Simulation summary

otherwise hydrogen-terminated Si(001) 2x1 surface with rebonded SB-type steps, reaction Ge2H6(g) → GeH3* + GeH3* (dissociative adsorption) at the two atoms of the upper terrace's last dimer (bare Si and bare Si), lateral cell area of 4.73 nm² | r²SCAN+rVV10 | difference in zero-point energy between the transition state and the adsorbed state -0.06 eV | ΔZPE of the transition state relative to the separated reactants -0.05 eV | ΔZPE_ads before reaction 0.01 eV